Simulation summary

When Cl_O in cassiterite (tin dioxide) is calculated with DD-RSH-CAM, the nearest-neighbour Cl–Sn distance, charge state +1 is 2.36 angstrom and the off-center distance of the Cl dopant, charge state +1 is 0.29 angstrom.